{"formula": "NiAs-type PdTe", "case": "uniaxially strained by +2.4% along [1-100], zero transverse strain", "xc": "DFT (r2SCAN)", "remark": "doubtful", "mean Fermi velocity [10⁵ m/s]": 5.696}
{"formula": "YNaOS", "sg": "R-3m", "xc": "SevenNet-l3i5 (machine-learned potential)", "volume [Å³ per atom]": 18.2}
{"formula": "Ti4GaSn", "sg": "P-6m2", "xc": "PET-MAD-S 1.6 (machine-learned potential)", "remark": "without LO-TO splitting", "top optical phonon [cm⁻¹]": 307}
{"formula": "HfZr2C2", "sg": "R-3m", "xc": "optB88-vdW", "remark": "doubtful: it includes the strain energy of another functional's geometry", "energy of formation [eV per atom]": -0.90}